Calculated properties

CCSD(T)//PBE0-D3(BJ) predicts that the gas-phase reaction [BH2(OMe)]2 → 2 BH2(OMe) (remark: not checked against measurements) has a dissociation enthalpy (T = 298 K) of 46.6 kJ/mol.